Computed values

crystal & system & theory & remark & E$_{m}$ into a neighbouring V_W [eV] \\
\hline
Be substituted at the W position in non-crystalline W$_{50}$Si$_{20}$N$_{30}$ & mean across local environments, one per site & PBEsol on r²SCAN geometries & not checked against measurements; a learned potential made the glass; sites were chosen for an easy hop of the host's atom & 0.61 \\